Computed values

ZrO2, C migration by the interstitial mechanism, monoclinic, charge -2
functional: r2SCAN meta-GGA
remark: this method missed its lab check
migration barrier (within the (1 0 0) plane): 1.97 eV

bulk 2H-molybdenum disulfide, diffusion of interstitial lithium, +1 charge state
functional: HSE06 hybrid DFT
remark: this method missed its lab check
migration barrier (within the (0 0 1) plane): 0.45 eV

hexagonal lanthanum oxide, vacancy-assisted diffusion of substitutional tin on lanthanum sites, -2 charge state
functional: HSE06 hybrid DFT
migration barrier (within the (0 0 1) plane): 1.41 eV
top of the highest hop in which the guest moves: 1.41 eV

polar orthorhombic hafnium oxide, diffusion of interstitial titanium, +2 charge state, unpaired electrons: 2
functional: r2SCAN meta-GGA
remark: r2SCAN's barrier changed by +0.40 eV from the smaller supercell to the larger, so it may not be converged in the cell's size; If the spin changes on the way, to 0 unpaired electrons, the barrier in r2SCAN could be as low as 2.57 eV; this method missed its lab check
migration barrier (along [0 0 1]): 2.77 eV

hcp titanium, vacancy-assisted diffusion of substitutional gold on titanium sites
functional: r2SCAN meta-GGA
migration barrier (within the (0 0 1) plane): 0.91 eV
top of the highest hop in which the guest moves: 0.91 eV
upper bound on the migration barrier (in all three dimensions): 1.11 eV
activation energy of diffusion: 3.08 eV
vacancy formation energy: 2.34 eV
solute-vacancy binding energy (positive if they attract): 0.17 eV

tetragonal tin monoxide, diffusion of interstitial copper, +1 charge state
functional: r2SCAN meta-GGA
remark: this method missed its lab check
migration barrier (within the (0 0 1) plane): 0.66 eV

fluorite-type calcium fluoride, diffusion of interstitial titanium, +2 charge state, unpaired electrons: 2
functional: HSE06 hybrid DFT
migration barrier (in all three dimensions): 3.39 eV

ordered crystalline IGZO, diffusion of interstitial magnesium, +2 charge state
functional: HSE06 hybrid DFT
remark: this method missed its lab check
migration barrier (along [0 1 0]): 0.88 eV

BN, Mo migration by the interstitial mechanism, zinc-blende, charge +2
functional: RPA+ on HSE06's orbitals
remark: this method missed its lab check
migration barrier (in all three dimensions): 1.73 eV

β-gallium oxide, diffusion of interstitial hydrogen, +1 charge state
functional: RPA+ on r2SCAN's orbitals
remark: this method missed its lab check
migration barrier (along [0 1 0]): 0.36 eV

GaAs (gallium arsenide), diffusion of interstitial nickel, +1 charge state, unpaired electrons: 1
functional: r2SCAN meta-GGA
migration barrier (in all three dimensions): 0.23 eV

garnet YAG, diffusion of interstitial nickel, neutral
functional: HSE06 hybrid DFT
migration barrier (in all three dimensions): 0.70 eV